First-principles data

crystal; system; theory; remark; ionisation energy EI on the P+ side [eV]; ionization energy (IE) at the face with negative polarization charge [eV]; E_vac − E_CBM at the positive polar face [eV]; electron affinity of the negative polar surface [eV]; calculated band gap (counting any surface states) [eV]
slab model of the orthorhombic Pca21 HfO2 (001) surface (free-standing, 6 cation layers); c as the polar axis, O exchanged for F on the negative surface and F⁻ adsorbed on the positive surface, 1 of each per 1×2 cell of area 52 Å²; HSE06 on r2SCAN+rVV10 geometries; "not checked against measurements; the k-mesh can miss a band edge"; 8.49; 8.71; 3.55; 3.77; 4.94
slab model of the orthorhombic Pca21 Hf0.5Zr0.5O2 (001) surface (free-standing, 6 cation layers); c is the polar axis, cation planes alternate between Hf and Zr, per 1×2 cell of 53 Å²: 1 × F⁻ addition on the positive surface, 1 × O-to-F exchange on the negative surface; one-shot HSE06 on r2SCAN+rVV10 orbitals and geometries; "not checked against measurements; the k-mesh can miss a band edge"; 8.43; 8.52; 3.69; 3.78; 4.74